DFT results

When P for Si in the film (site 9, with 4 Ti, 1 Ge and 1 Si as neighbours) at a contact of amorphous Ti0.50(Si,Ge)0.50 on Si0.5Ge0.5, sample 6 is calculated with PET-MAD (a learned potential, unrelaxed), the segregation energy from the bulk is -0.916 eV.